Simulation summary

| formula | case | functional | result |
|---|---|---|---|
| first intermediate on the reaction profile for Si-O bond breaking in water with H3PO4 as the etchant (SiO2 represented by the Si(OSiH3)2F-OSiH3 cluster) | 3 further explicit waters, etchant at 1 mol/L, associative path; at this point: adduct | B3LYP-D4/C-PCM | Si–O(leaving group) distance 1.644 Å |
| first transition state in the aqueous cleavage of the Si-O bond of Si(OSiH3)2(CH3)-OSiH3 (a cluster model of a low-k organosilicate) by HF with acetic acid | 3 further explicit waters, etchant at 1 mol/L, its parts already together, associative path; at this point: Si-F forms and 2 H transfers | B3LYP-D4/C-PCM | Si–O(leaving group) distance 1.701 Å; magnitude of the imaginary vibrational frequency 126 cm^-1; interatomic distance r(Si-F) for the developing bond 2.259 Å; ∠(forming bond, bond to LG) 175 ° |
| the fourth transition state in the aqueous cleavage of the Si-O bond of SiF3-OSi(OH)3 (a cluster model of SiO2) by water (helped by H3PO4) | 3 further explicit waters, etchant at 1 mol/L, associative path; at this point: Si-O breaks | B3LYP-D4/C-PCM | Si–O(leaving group) distance 2.873 Å; magnitude of the imaginary vibrational frequency 46 cm^-1 |
| TS2 for Si–O bond cleavage in Si(OH)3-OSi(OH)3 (SiO2 cluster model) by aqueous H2F3⁻ | 3 further explicit waters, etchant at 1 mol/L, associative path; at this point: Si-O breaks and H transfer | B3LYP-D4/C-PCM | Si–O(leaving group) distance 1.948 Å; magnitude of the imaginary vibrational frequency 442 cm^-1 |
| the first transition state in the aqueous cleavage of the Si-O bond of Si(CH2CH2CF3)(OH)2-OSiH3 (a cluster model of a low-k film or a silane's monolayer) by F⁻ | 3 further explicit waters, etchant at 1 mol/L, associative path; at this point: Si-F forms | B3LYP-D4/C-PCM | Si–O(leaving group) distance 1.706 Å; magnitude of the imaginary vibrational frequency 109 cm^-1; interatomic distance r(Si-F) for the developing bond 2.109 Å; ∠(forming bond, bond to LG) 175 ° |
| second transition state in the aqueous cleavage of the Si-O bond of Si((CH2)3NH2)(OH)2-OSiH3 (a cluster model of a low-k film or a silane's monolayer) by OH⁻ | 3 further explicit waters, etchant at 1 mol/L, associative path; at this point: Si-O breaks | B3LYP-D4/C-PCM | Si–O(leaving group) distance 2.308 Å; magnitude of the imaginary vibrational frequency 178 cm^-1 |
| the third transition state in the aqueous cleavage of the Si-O bond of SiF3-OGe(OH)3 (a cluster model of SiGe's oxide) by HF2⁻ | 3 further explicit waters, etchant at 1 mol/L, associative path; at this point: Si-O breaks | B3LYP-D4/C-PCM | Si–O(leaving group) distance 3.148 Å; magnitude of the imaginary vibrational frequency 53 cm^-1 |
| the transition state of the gas-phase silylation Nb(CH3O)5 + Si2H6 → Nb(CH3O)4(SiH3) + SiH3OCH3 | singlet path | ωB97X-D3(BJ) | Si···O separation in the nascent bond 1.81 Å; Mayer bond order of the forming Si-O bond 0.61 |
| the third transition state in the aqueous cleavage of the Si-O bond of Si(OH)2-O in the ring Si(OH)2O(SiH2O)3 (a cluster model of SiO2) by water | 3 further explicit waters, in pure water, associative path; at this point: Si-O breaks and H transfer | B3LYP-D4/C-PCM | Si–O(leaving group) distance 1.894 Å; magnitude of the imaginary vibrational frequency 586 cm^-1 |
| third intermediate in the aqueous cleavage of the Si-O bond of Si(OH)3-OSn(OH)3 (a cluster model of a silicate of Sn) by H3PO4 | 3 further explicit waters, etchant at 1 mol/L, associative path; at this point: adduct | B3LYP-D4/C-PCM | Si–O(leaving group) distance 1.709 Å |
| pre-reaction complex of the gas-phase reaction Si(CH3)3(OCH3) + Si(OH)2(OSiH3)2 → Si(CH3)3(OSi(OH)(OSiH3)2) + CH3OH | singlet; second reactant: a molecular model of a geminal silanol; surface modeled: silica | ωB97X-D3(BJ) | d(Si–O) for the bond broken by the reaction 1.68 Å; Mayer bond order of the reaction's scissile Si–O bond 0.99; d(H–O) for the bond broken by the reaction 0.98 Å; Mayer bond order of the reaction's scissile H–O bond 0.90; silicon–oxygen distance for the bond that the reaction forms 3.78 Å; bond order (Mayer) of the Si–O bond formed on going from reactants to products 0.00 |
| first intermediate in the aqueous cleavage of the Si-O bond of Si(OSiH3)3-OH (a cluster model of SiO2) by HF with HCl | 3 further explicit waters, etchant at 1 mol/L, its parts already together, associative path; at this point: adduct | B3LYP-D4/C-PCM | Si–O(leaving group) distance 1.706 Å; new Si–F bond length 1.737 Å; new bond–leaving group bond angle 88 ° |
| first transition state for HF-assisted hydrolysis of the Si–O bond in Si(OH)2F-OSi(OH)3 (SiO2 cluster model) in aqueous solution | 3 further explicit waters, etchant at 1 mol/L, associative path; at this point: Si-O forms | B3LYP-D4/C-PCM | Si–O(leaving group) distance 1.622 Å; magnitude of the imaginary vibrational frequency 152 cm^-1; interatomic distance r(Si-O) for the developing bond 2.245 Å; ∠(forming bond, bond to LG) 82 ° |
| third transition state in the aqueous cleavage of the Si-O bond of SiH(OH)2-OSiH3 (a cluster model of hydrogen silsesquioxane) by H3PO4 | 3 further explicit waters, etchant at 1 mol/L, associative path; at this point: Si-O breaks | B3LYP-D4/C-PCM | Si–O(leaving group) distance 2.354 Å; magnitude of the imaginary vibrational frequency 89 cm^-1 |
| transition state 1 in the aqueous-phase Si–O scission of the SiO2 model cluster SiF3-OSi(OH)F2 by HF | 3 further explicit waters, etchant at 1 mol/L, associative path; at this point: Si-F forms and H transfer | B3LYP-D4/C-PCM | Si–O(leaving group) distance 1.601 Å; magnitude of the imaginary vibrational frequency 140 cm^-1; interatomic distance r(Si-F) for the developing bond 2.409 Å; ∠(forming bond, bond to LG) 80 ° |
| the second transition state in the aqueous cleavage of the Si-O bond of Si(OSi(OH)3)2(OH)-OSi(OH)3 (a cluster model of SiO2) by HF | 3 further explicit waters, etchant at 1 mol/L, associative path; at this point: Si-O breaks and H transfer | B3LYP-D4/C-PCM | Si–O(leaving group) distance 1.932 Å; magnitude of the imaginary vibrational frequency 618 cm^-1 |
| second intermediate in the aqueous cleavage of the Si-O bond of Si(OSiH3)3-OSiH3 (a cluster model of SiO2) by HF with H3O⁺ | 3 further explicit waters, etchant at 1 mol/L, its parts already together, associative path; at this point: adduct | B3LYP-D4/C-PCM | Si–O(leaving group) distance 1.985 Å; new Si–F bond length 1.696 Å; new bond–leaving group bond angle 178 ° |
| second transition state in the aqueous cleavage of the Si-O bond of Si(OSiH3)2(OH)-OSiH3 (a cluster model of SiO2) by water (helped by acetic acid) | 3 further explicit waters, etchant at 1 mol/L, associative path; at this point: Si-O breaks and 2 H transfers | B3LYP-D4/C-PCM | Si–O(leaving group) distance 1.926 Å; magnitude of the imaginary vibrational frequency 356 cm^-1 |
| second transition state in the aqueous cleavage of the Si-O bond of Si(OSiH3)2(CH3)-OSiH3 (a cluster model of a low-k organosilicate) by F⁻ with NH4⁺ | 3 further explicit waters, etchant at 1 mol/L, its parts already together, associative path; at this point: Si-O breaks | B3LYP-D4/C-PCM | Si–O(leaving group) distance 2.432 Å; magnitude of the imaginary vibrational frequency 124 cm^-1 |
| second TS of F⁻-induced Si–O bond scission in aqueous Si(OSiH3)F2-OSiH3 (a molecular model of SiO2) | 3 further explicit waters, etchant at 1 mol/L, associative path; at this point: Si-O forms | B3LYP-D4/C-PCM | Si–O(leaving group) distance 1.664 Å; magnitude of the imaginary vibrational frequency 77 cm^-1; interatomic distance r(Si-O) for the developing bond 2.778 Å; ∠(forming bond, bond to LG) 176 ° |
| first intermediate in the aqueous cleavage of the Si-O bond of Si(OH)3-OCH3 (a cluster model of deposited SiO2) by water | 3 further explicit waters, in pure water, associative path; at this point: adduct | B3LYP-D4/C-PCM | Si–O(leaving group) distance 1.701 Å |
| gas-phase reaction SiCl3(CH2CH2CH3) + Si(OH)2(OSiH3)2 → Si(OH)(OSiH3)2(OSiCl2(CH2CH2CH3)) + HCl | second reactant: a molecular model of a geminal silanol; surface modeled: silica | ωB97X-D3(BJ) | Si-O bond length in the first product (bond formed by the reaction) 1.62 Å; Mayer bond index for the Si-O bond formed in the first product 1.21; net atomic charge on the first product's reaction-site Si from Hirshfeld population analysis 0.44 e; interatomic distance R(H-Cl) of the newly created bond in the second product 1.28 Å; MBO of the newly formed H–Cl bond in product 2 0.99 |
| transition state 1 in the aqueous-phase Si–O scission of the SiO2 model cluster Si(OH)3-OSiH3 by H2SO4 | 3 further explicit waters, etchant at 1 mol/L, its parts already together, associative path; at this point: Si-O forms and 2 H transfers | B3LYP-D4/C-PCM | Si–O(leaving group) distance 1.796 Å; magnitude of the imaginary vibrational frequency 460 cm^-1; interatomic distance r(Si-O) for the developing bond 1.934 Å; ∠(forming bond, bond to LG) 176 ° |
| fifth transition state in the aqueous cleavage of the Si-O bond of Si(NH2)3-OSiH3 (a cluster model of silicon oxynitride) by HF with H3O⁺ | 3 further explicit waters, etchant at 1 mol/L, its parts already together, associative path; at this point: H transfer | B3LYP-D4/C-PCM | Si–O(leaving group) distance 1.834 Å; magnitude of the imaginary vibrational frequency 511 cm^-1 |